ωB97M-V//r2SCAN+rVV10 predicts that dimethylbis(methylcyclopentadienyl)hafnium adsorbed on a full inhibitor layer of acetylacetone (enol) (bound by Hacac + OH* → C5H7O2* + H2O; 3.3 per nm²) on OH-terminated amorphous HfO2 (6.7 OH nm⁻²) (supercell area of 1.19 nm²) (remark: not checked against measurements; one patch of a glass that a learned potential made) has an adsorption energy for molecular (undissociated) adsorption, negative if favorable of -0.83 eV.

r2SCAN+rVV10 predicts that triisobutylaluminium adsorbed on a full inhibitor layer of butanethiol (bound by BuSH → C4H9S* + ½ H2; 6.1 per nm²) on clean W(110) (supercell area of 1.48 nm²) (remark: not checked against measurements) has an adsorption energy for molecular (undissociated) adsorption, negative if favorable of -0.54 eV.

rev-vdW-DF2//r2SCAN+rVV10 gives (tert-butylimido)tris(dimethylamido)tantalum adsorbed on a full inhibitor layer of butanethiol (bound by BuSH → C4H9S* + ½ H2; 6.1 per nm²) on clean Cu(111) (supercell area of 1.48 nm²) (remark: not checked against measurements) an adsorption energy for molecular (undissociated) adsorption, negative if favorable of -0.52 eV.

r2SCAN+rVV10 predicts that Co(CO)3(NO) adsorbed on a full inhibitor layer of aniline (bound by aniline → C6H6N* + ½ H2; 4.5 per nm²), less one molecule per cell, on clean TiN(100) surface (supercell area of 1.78 nm²) (remark: not checked against measurements; it binds more strongly between the inhibitors) has an adsorption energy for molecular (undissociated) adsorption, negative if favorable of -0.53 eV.

rev-vdW-DF2//r2SCAN+rVV10 gives H2O adsorbed on a full inhibitor layer of 1-octanethiol (bound by OctSH → C8H17S* + ½ H2; 5.7 per nm²) on clean Ru(0001) (supercell area of 1.57 nm²) (remark: r2SCAN+rVV10 missed its lab check on layers' densities and losses) an adsorption energy for molecular (undissociated) adsorption, negative if favorable of -0.19 eV.

HSE06-D3(BJ)//r2SCAN+rVV10 predicts that tricarbonyl(trimethylenemethane)ruthenium adsorbed on a full inhibitor layer of (3-aminopropyl)triethoxysilane (bound by APTES + H* → SiC7H18NO2* + C2H6O; 0.7 per nm²) on SiOCH model surface of methylated a-SiO2 (2.8 Si-CH3/nm², 1.4 OH/nm²) (supercell area of 1.45 nm²) (remark: not checked against measurements; one patch of a glass that a learned potential made; the slab may have a lower form) has an adsorption energy for molecular (undissociated) adsorption, negative if favorable of -0.73 eV.

ωB97M-V//r2SCAN+rVV10 gives bis(ethylcyclopentadienyl)ruthenium adsorbed on a full inhibitor layer of aniline (bound by aniline → aniline*; 0.9 per nm²) on amorphous Al2O3 with a surface F density of 7.2 nm⁻² (supercell area of 1.11 nm²) (remark: not checked against measurements; one patch of a glass that a learned potential made; the slab has a lower form) an adsorption energy for molecular (undissociated) adsorption, negative if favorable of -0.98 eV.